Calculated properties

- Mg₂VN₃ (#36), temperature: 300, grain: 20, mass of: Mg, mass: 65.4: Boltzmann equation in r²SCAN, with Mg's mass set to 65.4 mean lattice thermal conductivity in grains of 20 nm at 300 K by the Boltzmann equation in r2SCAN, with one element's mass changed 5.15 W/(m K)